Calculated properties

| formula | symmetry | method | shear modulus of elasticity [GPa] | Young's modulus E [GPa] | expt. |
|---|---|---|---|---|---|
| TlCu5V3O13 | P-1 | r²SCAN+U | 35 | 94 | - |
| Cu2Nb2O7 | P-1 | r²SCAN+U | 37 | 95 | - |
| Li4La3Sb4 | Immm | r²SCAN+rVV10 | 30 | 74 | - |
| spinel magnesium cobaltite | - | r2SCAN | 84 | 222 | - |
| Sc2TiO5 | Pnma | r2SCAN | 74 | 196 | - |
| GdMnSi | P4/nmm | r2SCAN | 60 | 143 | - |
| Nb8GaC4 | C2/m | r2SCAN | 83 | 219 | - |
| CdAsP | Pna21 | r2SCAN | 26 | 68 | - |
| Ca2InTaO6 | P21/c | r2SCAN | 85 | 217 | - |
| Li2Sn2Se3 | R-3m | r²SCAN+rVV10 | 27 | 67 | - |
| SrSc2S4 | Pnma | r²SCAN+rVV10 | 44 | 112 | - |
| Pd8Te | I4/mmm | r2SCAN | 30 | 84 | - |
| Zn2SnSiN4 | Pmn21 | r2SCAN | 93 | 236 | - |
| Mg3Ir2In2 | R-3m | r2SCAN | 28 | 77 | - |
| Hf2ZrSi2 | Cmmm | r2SCAN | 103 | 249 | - |
| BiMg2O2(PO4) | Cmcm | r2SCAN | 50 | 127 | - |
| RbLa2Ti2TaO10 | P4mm | r2SCAN | 34 | 92 | - |
| BaCaMgAs2 | Cmc21 | r²SCAN+rVV10 | 30 | 75 | - |
| Nb3W | Fm-3m | r2SCAN | 37 | 105 | - |
| BaSiF6 (barium fluosilicate) | R-3m | r2SCAN | 29 | 75 | - |
| BeP2 (beryllium diphosphide) | I41/amd | r²SCAN+rVV10 | 78 | 186 | - |
| NaAg4Ga2 | I4/mmm | r2SCAN | 18 | 49 | - |
| In7GaP8 | F-43m | r²SCAN+rVV10 | 36 | 92 | - |
| Ga2SbP | I-42d | r2SCAN | 45 | 110 | - |
| GeSiO4 | I-4 | r2SCAN | 25 | 58 | - |
| HfZr4C4 | I4/m | r2SCAN | 141 | 340 | - |
| MnP-type WP | Pnma | r2SCAN | 130 | 327 | - |
| La4Pt3Ag | Pmm2 | r2SCAN | 18 | 51 | - |
| B1 tantalum(IV) carbide | - | PBEsol | 232 | 570 | shear modulus 220 GPa (B1, 300 K), Young's modulus 560 GPa |
| Sc4GeTe4 | C2/m | r²SCAN+U | 34 | 83 | - |
| YZrPd6 | P4/mmm | r2SCAN | 75 | 194 | - |
| Ba2PtZn | R3m | r2SCAN | 7 | 18 | - |